r²SCAN predicts that Co2Hf3Zn3 (P-62m, hexagonal) has an electric field gradient (EFG) Vzz at hafnium nuclei of 21.5 ×10²¹ V/m², an asymmetry parameter η of the Hf EFG tensor of 0.40, a Hf quadrupolar coupling magnitude of 1755 MHz, a highest pure quadrupole resonance frequency of hafnium of 370 MHz, an electric field gradient (EFG) Vzz at cobalt nuclei of 6.42 ×10²¹ V/m² and an asymmetry parameter η of the Co EFG tensor of 0.00.

r²SCAN gives FeGeSe (P2_1/c, monoclinic) an electric field gradient (EFG) Vzz at selenium nuclei of 15.7 ×10²¹ V/m² and an asymmetry parameter η of the Se EFG tensor of 0.44.

r2SCAN+rVV10 gives La2Se3Y (Fddd, orthorhombic) an electric field gradient (EFG) Vzz at yttrium nuclei of 0.61 ×10²¹ V/m² and an asymmetry parameter η of the Y EFG tensor of 0.28.

r2SCAN+rVV10 gives NaTl3Sb2Te6 (C2/m) an electric field gradient (EFG) Vzz at sodium nuclei of -0.21 ×10²¹ V/m², an asymmetry parameter η of the Na EFG tensor of 0.88, a Na quadrupolar coupling magnitude of 0.538 MHz, a highest pure quadrupole resonance frequency of sodium of 0.302 MHz, an electric field gradient (EFG) Vzz at antimony nuclei of 1.48 ×10²¹ V/m² and an asymmetry parameter η of the Sb EFG tensor of 0.87.

r²SCAN gives BNi2Rh (Cmcm, orthorhombic) an electric field gradient (EFG) Vzz at nickel nuclei of -1.10 ×10²¹ V/m², an asymmetry parameter η of the Ni EFG tensor of 0.05, a Ni quadrupolar coupling magnitude of 4.30 MHz, a highest pure quadrupole resonance frequency of nickel of 2.15 MHz, an electric field gradient (EFG) Vzz at rhodium nuclei of -1.20 ×10²¹ V/m² and an asymmetry parameter η of the Rh EFG tensor of 0.27.

r²SCAN predicts that Ag2MnS6Ti2 (P-31m, trigonal) has an electric field gradient (EFG) Vzz at silver nuclei of -1.61 ×10²¹ V/m², an asymmetry parameter η of the Ag EFG tensor of 0.00, an electric field gradient (EFG) Vzz at manganese nuclei of 0.56 ×10²¹ V/m², an asymmetry parameter η of the Mn EFG tensor of 0.25, a Mn quadrupolar coupling magnitude of 4.43 MHz and a highest pure quadrupole resonance frequency of manganese of 1.31 MHz.

r²SCAN gives AlCaSiZn2 (Imm2, orthorhombic) an electric field gradient (EFG) Vzz at calcium nuclei of 1.06 ×10²¹ V/m², an asymmetry parameter η of the Ca EFG tensor of 0.08, a Ca quadrupolar coupling magnitude of 1.04 MHz, a highest pure quadrupole resonance frequency of calcium of 0.224 MHz, an electric field gradient (EFG) Vzz at aluminum nuclei of -1.75 ×10²¹ V/m² and an asymmetry parameter η of the Al EFG tensor of 0.29.

r²SCAN predicts that RbS8V5 (Cm, monoclinic) has an electric field gradient (EFG) Vzz at rubidium nuclei of 5.08 ×10²¹ V/m², an asymmetry parameter η of the Rb EFG tensor of 0.53, a Rb quadrupolar coupling magnitude of 16.4 MHz and a highest pure quadrupole resonance frequency of rubidium of 8.57 MHz.